Simulation summary

Crystal & Symmetry & System & Theory & Remark & Result \\
\hline
initially bare Cu(111), then modified (added F: 9.1 per nm²) & - & recoil ejection of CuF from the surface, kick along the outward normal to the group CuF as a whole with ligands that it shared with its neighbours, which has 9 Cu-Cu, 1 Cu-F and 2 F-Cu bonds to the surface and whose Cu lies 1.33 Å below the highest atom, 0.66 nm² cell at 0 K & DFT-r2SCAN & this method missed its lab check on differences between elements' cohesive energies & frozen-fragment dissociation energy for loss of neutral CuF 4.90 eV \\
gas-phase dissociative ionization e⁻ + InMe2(SiCl3) → InMe2 + SiCl3⁺ + 2 e⁻ & - & - & ωB97M-V//ωB97X-D3(BJ) & not checked against measurements & 0 K thermochemical threshold energy 10.62 eV \\
hydrogen-passivated silicon (001) surface with 2×1 periodicity & - & reaction PH3(g) + H* → PH2* + H2(g) (exchange with a surface group; the two bonds swap partners) at a surface Si atom, surface cell area 2.36 nm² & r2SCAN+rVV10 & not checked against measurements & energy barrier measured from the adsorbed state 2.12 eV; saddle-point energy relative to the separated reactants 1.92 eV; reverse barrier from the adsorbed products 2.22 eV; overall kinetic barrier for reaction and desorption (largest cumulative climb between any state and a later one) 2.12 eV \\
the Σ5 (110)/(7-10)[001] asymmetric tilt grain boundary in rock-salt TiN & - & - & DFT-r2SCAN & not checked against measurements; may depend on the cell's size & work of separation relative to the crystal's relaxed free surfaces 2.67 J/m2 \\
prereaction complex for gas-phase formation of Ti(NH₂NH)Cl₃ and HCl from TiCl₄ and N₂H₄ by protonolysis & - & total electron spin 0 & ωB97M-V//ωB97X-D3(BJ) & not checked against measurements & enthalpy minus the summed enthalpies of the isolated reactants, all at 298 K -74.7 kJ/mol \\
non-crystalline In–Ga–Zn oxide with [In]:[Ga]:[Zn] = 2:2:1 & - & O atom (bonded to 2 In and 1 Ga at 1.87 to 2.09 Å), non-defective cell, melt-quench realization 6 & DFT-r2SCAN & such values missed their lab check; a learned potential made the glass & C_Q(¹⁷O) 3.77 MHz; EFG tensor asymmetry 0.54 \\
slab model of the monoclinic Hf₀.₅Zr₀.₅O₂ (111) surface (P21/c, free-standing, 3 cation layers) & - & interleaved Hf and Zr planes, each face modified by 4 replacement(s) of one O with 2 F per 49 Å² cell & r2SCAN+rVV10 & not checked against measurements & diagonal component of the surface stress tensor along the 7.29 Å cell edge (tension positive) -0.01 N/m; in-plane surface stress normal to the 7.29 Å lattice vector (positive = tensile) 1.43 N/m; unsigned shear surface stress along the cell's 7.29 Å side 0.87 N/m \\
HNMe2 adsorbed on GaN(0001), with NH2 on three in four of the top Ga atoms and NH3 on the rest & - & coverage 0.95 per nm², intact & rev-vdW-DF2//r2SCAN+rVV10 & not checked against measurements; the slab has an unscreened polarization field & E_ads (negative for stable adsorption) -0.43 eV \\
Ni1 Si1 & #62 & random substitution of silicon by carbon, 12% of Si sites, equivalent to 6.2 per 100 total lattice sites & DFT-PBEsol & - & typical nearest-neighbour C–C separation 3.01 Å; typical interatomic distance from carbon to the closest silicon atom 2.75 Å; typical interatomic distance from carbon to the closest nickel atom 1.94 Å; typical nearest-neighbour Si–Si separation 2.61 Å; typical interatomic distance from silicon to the closest nickel atom 2.27 Å; typical nearest-neighbour Ni–Ni separation 2.52 Å \\
bare Ru(0001) surface & - & reaction HfI4 → HfI3* + I* at a full inhibitor layer of butanal (bound by butanal → C4H7O* + ½ H2; 3.8 per nm²), supercell area 1.57 nm², p_gas = 10 Pa & transition-state theory on rev-vdW-DF2//r2SCAN+rVV10 & not checked against measurements; from a constrained structure, not a true saddle; the inhibitors move aside, over an unknown barrier; the rate leaves out the wait in a deeper state, so may be far too fast; the top may be a constrained point on the way into the layer; with estimated vibrations & log10 of the net turnover frequency in s⁻¹ at 150 °C, neglecting competing reactions -0.5; log10 of the net turnover frequency in s⁻¹ at 250 °C, neglecting competing reactions -0.8; log10 of the net turnover frequency in s⁻¹ at 350 °C, neglecting competing reactions -1.0 \\
aqueous [Au(C6H4N3)(H2O)] & - & linear, singlet, ligand bound by 1 ring N; ligand, in any protonation state: benzotriazole & ωB97M-V/SMD//B3LYP-D4 with no outer waters & - & IAO charge on Au 0.51 e; intrinsic atomic orbital charge on the benzotriazole ligand -0.69 e; intrinsic atomic orbital (IAO) charge of the aqua ligand 0.18 e; IAO charge on the most positive H 0.453 e \\
tetragonal (P42/nmc) HfO₂:Ca with Ca at a cation-site fraction of 3.12% and compensating V_O at an O-site fraction of 1.56% & - & Hf₃₁CaO₆₃ SQS supercell, one configuration, matched to the polar phase's (001) plane at -2% biaxial strain, own lowest-energy orientation & DFT (LDA) & the same calculation in r2SCAN+rVV10 missed its lab check & mean static k value at fixed strain 40.6; static permittivity normal to the film at fixed strain, with its fourfold axis in the film's plane 56.0; lowest eigenvalue of the clamped static dielectric tensor 19.4; intermediate principal static dielectric constant (strain-clamped) 45.6; highest principal static relative permittivity at constant strain 56.8 \\
SiBr4 adsorbed on β-Si3N4(0001) with 6.0 NH2 and 6.0 NH per nm² & - & coverage 0.67 per nm², intact & r2SCAN+rVV10 & not checked against measurements & E_ads (negative for stable adsorption) -0.43 eV \\
monoclinic HfO2(010) between Pt(111) electrodes & - & O atom (bonded to 4 Hf at 2.13 to 2.31 Å; 4.2 Å into the monoclinic HfO2(010) from the electrode's outer plane) in a stack & r2SCAN ΔSCF & atoms' shifts narrowly missed their lab check; one small model of the interface; the shift's zero is unsure by a few tenths of an eV & O 1s core-level shift with respect to the mean binding energy 3–5.5 Å from the metal in m-HfO₂(010) -0.03 eV \\
adsorbed OH on Ir(111) with preadsorbed O at 7.8 atoms/nm² & - & 1.03 nm² surface supercell & rev-vdW-DF2 & - & net adsorbate charge (Bader partitioning of the electron density) -0.36 e; change in surface work function after adsorption 0.06 eV; harmonic ν_max of the adsorbate 3588 cm⁻¹ \\
elementary step RhH(CO)₄* + O* → RhH(CO)₃* + CO₂* on Rh(111) & - & - & harmonic transition-state theory on r2SCAN+rVV10//rev-vdW-DF2 & the same calculation in rev-vdW-DF2 missed its lab check on barriers; the barrier may be far too high, as the path may not begin at the reactant's lowest pose; only an estimate, as no saddle converged; the slab's lower magnetic state isn't used & log10 of the backward rate constant in site⁻¹ s⁻¹ at 300 °C and unit coverages -1.7 \\